DFT results

1. InOBr in Pmmn: r2SCAN+rVV10 calculated density 5.49 g/cm^3, ΔE vs. competing phases -2 meV per atom, cohesive energy of the solid 3.84 eV per atom
2. MnCoGa in P-3m1: r2SCAN meta-GGA mean E_vac for a set of vacancies 0.69 eV